Calculated properties

Within HSE06 hybrid DFT, GaAuSTe (Cc) is found to have a lowest optical-branch frequency at the BZ center (negative for an imaginary mode) of 23.32 1/cm. Within r2SCAN meta-GGA, In₃Y₆PN₂ (C2/m) is found to have a lowest optical-branch frequency at the BZ center (negative for an imaginary mode) of 52.67 1/cm. HgSn₂Pb₂S₅ (Cm) (-0.75% biaxial strain in the (010) plane) was studied in r2SCAN meta-GGA, where its lowest optical-branch frequency at the BZ center (negative for an imaginary mode) equals 25.72 1/cm. LiYBr4 (C2/m) was studied in rVV10, where its lowest optical-branch frequency at the BZ center (negative for an imaginary mode) equals 51.96 1/cm.